{"compound": "cyclic CCHCH(O)CHCHCH adsorbed on the Mo(321) surface", "method": "rev-vdW-DF2", "shortest adsorbate-to-substrate O–Mo bond distance [Å]": 2.05, "shortest adsorbate-to-substrate C–Mo bond distance [Å]": 2.17, "shortest adsorbate-to-substrate H–Mo bond distance [Å]": 2.00, "length of the O–C bond in the adsorbed state [Å]": 1.51, "max. C-C bond length (adsorbate) [Å]": 1.55, "length of the C–H bond in the adsorbed state [Å]": 1.16}
{"compound": "an adlayer of CN on Si-terminated tetragonal MoSi2(112)", "system": "1.24 nm² cell", "method": "rev-vdW-DF2", "remark": "not checked against measurements", "mean formation energy per adsorbate at 0.8 per nm², referenced to CH4(g), NH3(g) and H2(g) [eV]": 2.32, "mean formation energy per adsorbate at 3.2 per nm², referenced to CH4(g), NH3(g) and H2(g) [eV]": 2.50, "mean formation energy per adsorbate at 4.8 per nm², referenced to CH4(g), NH3(g) and H2(g) [eV]": 2.56}
{"compound": "alpha-quartz SiO2", "space_group": "P3221", "system": "Ge on Si's site next to a vacancy of O, charge +1, spin 1/2, about C1 symmetry, nucleus: Si with 4 O at 1.61 to 1.62 Å, 3.2 Å from the atom with the most spin", "method": "HSE06", "remark": "this charge is never the stable one", "N↑ − N↓ in the atom's Voronoi cell [electrons]": 0.007, "PAW-sphere s spin population of the atom [electrons]": 0.003, "Np↑ − Np↓ in the atom's PAW sphere [electrons]": 0.005, "Nd↑ − Nd↓ in the atom's PAW sphere [electrons]": 0.002}
{"compound": "pristine (010) facet of Pnma NiSi (smallest lattice constant b)", "system": "Si atom (in ClH2Si; bonded to 2 H and Cl, and to Si of the surface) of reacted SiH2Cl2 (split into ClH2Si (on Ni and Si) and Cl (on Si)), coverage 0.89 × 10¹⁴ cm⁻²", "method": "r2SCAN ΔSCF on r2SCAN+rVV10 geometries", "remark": "its lab check passed, but had no case like this; the thin slab distorts; the surface is metastable, as it has a lower form; other products may be lower", "Si 2p3/2 BE (vs. EF, one-point calibration to experiment) [eV]": 100.69, "XPS chemical shift of Si 2p3/2 from the substrate component [eV]": 1.13, "initial-state component of the Si 2p3/2 binding energy shift with respect to the substrate line [eV]": 0.08, "final-state component of the Si 2p3/2 CLS (referenced to the substrate line) [eV]": 1.05}
{"compound": "gaseous MoO2Br", "system": "10 Pa in 100 Pa of N2", "method": "unimolecular rate theory on r2SCAN-D4//PBE0-D3(BJ)", "remark": "the same calculation in ωB97M-V missed its lab check on main-group rates", "log10 of the upper-bound overall first-order rate of one-step unimolecular decomposition in s⁻¹ at 100 °C": -40.9, "log10 of the upper-bound overall first-order rate of one-step unimolecular decomposition in s⁻¹ at 200 °C": -29.6, "log10 of the upper-bound overall first-order rate of one-step unimolecular decomposition in s⁻¹ at 300 °C": -22.4, "log10 of the upper-bound overall first-order rate of one-step unimolecular decomposition in s⁻¹ at 400 °C": -17.3}
{"compound": "single Ru atom on freestanding pristine monolayer GaSe", "method": "rev-vdW-DF2 on r2SCAN+rVV10 geometries", "remark": "not checked against measurements", "ΔE‡ for passage through the sheet from the most stable site [eV]": 3.77}
{"compound": "clean cubic TaN(100) in a distorted geometry", "system": "surface Ta atom (bonded to 5 N, and to N of the adsorbate; 0.1 Å below the adsorbate-free surface's top heavy atom) beside intact adsorbed N2O, coverage 0.65 × 10¹⁴ cm⁻²", "method": "r2SCAN on r2SCAN+rVV10 geometries", "remark": "the thin slab distorts; the surface is metastable, as it has a lower form; at best metastable, as a reacted form is lower", "atoms-in-molecules (AIM) charge on Ta in the ground state [e]": 2.27, "Q_Bader of Ta (final state, incl. core-hole charge) [e]": 1.82}
{"compound": "AlB2-type BaGa2", "space_group": "P6/mmm", "system": "r2SCAN structure", "method": "HSE06", "ρ₀λ product along a (constant mean free path approximation) [×10⁻¹⁶ Ω m²]": 20.4, "c-axis ρ₀λ figure of merit in the constant-mean-free-path approximation [×10⁻¹⁶ Ω m²]": 78.2, "product of bulk resistivity and electron mean free path ρ0λ (constant λ, conductivity averaged over directions) [×10⁻¹⁶ Ω m²]": 27.1}
{"compound": "germanium (Ge)", "system": "hydrogen–antimony defect pair (H_i–Sb_Ge), at the measured lattice, charge 0, C3v symmetry, local vibrational mode: the highest of 2, mainly a stretch of Ge-H", "method": "RPBE", "remark": "the cell may be too small", "ω_harm (64-site cell, 1 k-point) [1/cm]": 1628}
{"compound": "La in place of Hf paired with a vacancy of O at the 180° domain wall on (110) in polar orthorhombic (Pca21) Hf0.5Zr0.5O2", "system": "with the tetragonal pattern reversed and the polar layers in register, cations ordered in planes that alternate along c, charge +1, defect at (0, 0, 0) and (0.25, -0.25, 0.25) of the non-polar parent's cell, 3-fold O site, one defect per 74 Å² of wall, wall moving with oxygen crossing the cation plane", "method": "HSE06 on r2SCAN+rVV10 geometries", "remark": "not checked against measurements; the defect changes its form as the wall passes; a layer can be half reversed, so the wall's places are only nominal; depends on the cell's width; a well on the path isn't counted; uncorrected for its images' field, which can attract the wall", "highest overall energy barrier for domain-wall motion past the defect in the easier direction [eV]": 1.524, "overall energy barrier for the domain wall to pass the defect, harder direction [eV]": 1.525}
{"compound": "gaseous B(CH2tBu)Cl2", "system": "name: dichloro(neopentyl)borane", "method": "PBE0-D3(BJ)//ωB97X-D3(BJ)", "remark": "not checked against measurements", "electron affinity (adiabatic) [eV]": 0.25, "anion VDE [eV]": 1.29}
{"compound": "the reaction SiH2I2* → SiH2I* + I* on Co/Si-terminated CoSi(100)", "method": "harmonic transition-state theory on rev-vdW-DF2", "remark": "this method missed its lab check on barriers; an adsorbate has partly split; it probably has a faster way to split", "log10 k_fwd (s⁻¹) at 200 °C": 11.1, "log10 k_fwd (s⁻¹) at 300 °C": 11.3, "log10 k_fwd (s⁻¹) at 400 °C": 11.4}